Calculated properties

Calculations on ordered Hf0.5Zr0.5SnSe4 (C2, no. 5) (-2% biaxial strain in the (010) plane) with DFT (PBE) (remark: doubtful) yield a hole mass (harmonic mean over directions) of 0.659 m_e.
With r2SCAN+rVV10, we obtain for RuRhCo2 (Cmmm, no. 65) (-0.8% biaxial strain in the (001) plane) a magnetic moment of 1.5 μB per atom.